r²SCAN+D3(BJ) predicts that TeAt (P1̄) has a lowest optical phonon at the zone centre (negative if imaginary) of -33.21 cm⁻¹.
PBEsol predicts that YScV₂O₈ (I4̄) (+0.75% biaxial strain parallel to (001)) has a lowest optical phonon at the zone centre (negative if imaginary) of 158.1 cm⁻¹, a mean electronic relative permittivity of 5.601, a long-wavelength refractive index (mean over directions) of 2.367 and a birefringence (extraordinary less ordinary index) of -0.135.
r²SCAN predicts that Cd₃Ga₂ (P3̄m1) (lattice fixed to that of Ag₃Ga₂) has a lowest optical phonon at the zone centre (negative if imaginary) of 40.71 cm⁻¹.
HSE06 gives ZnAl2O4 spinel (Fd-3m) (-0.75% uniaxial strain along [110]) a lowest optical phonon at the zone centre (negative if imaginary) of 194.6 cm⁻¹.
PBEsol predicts that NaIn2Cl3 (Immm) has a lowest optical phonon at the zone centre (negative if imaginary) of -44.27 cm⁻¹, a mean electronic relative permittivity of 5.038 and a long-wavelength refractive index (mean over directions) of 2.244.
PET-OMAD-S (machine-learned potential) predicts that beta-moly disilicide (P6₂22) ([11̄00]–[0001] shear strain: +1.8%) has a lowest optical phonon at the zone centre (negative if imaginary) of 184.8 cm⁻¹.
HSE06 gives Mn₃Mg₂STe₄ (R3m) (remark: not the ground state) a lowest optical phonon at the zone centre (negative if imaginary) of 26.07 cm⁻¹.
r²SCAN gives Cu₂In₂Se₃S (C2) (pressure: 4 GPa) a lowest optical phonon at the zone centre (negative if imaginary) of 53.70 cm⁻¹.
r²SCAN predicts that Hf4GaPbAs6 (I-42m) has a lowest optical phonon at the zone centre (negative if imaginary) of 56.09 cm⁻¹.
r²SCAN+D3(BJ) predicts that ditin trioxide (C2/m) ((001) plane strained biaxially by +2%, remaining dimensions unchanged) has a lowest optical phonon at the zone centre (negative if imaginary) of 56.79 cm⁻¹.
r²SCAN predicts that Ba₂BiSb₂ (Immm) has a lowest optical phonon at the zone centre (negative if imaginary) of 52.07 cm⁻¹.
PBEsol predicts that SnGeC4 (P3m1) has a lowest optical phonon at the zone centre (negative if imaginary) of -26.85 cm⁻¹.